Computed values

Task: estimate the PBE+D3(BJ) result for a freestanding sheet of SnGeBi2Sb2Se8 (remark: doubtful: it includes the strain energy of another functional's geometry).
Answer: energy of mixing from SnGeBi4Se8 and SnGeSb4Se8 as such sheets 1.388 meV/atom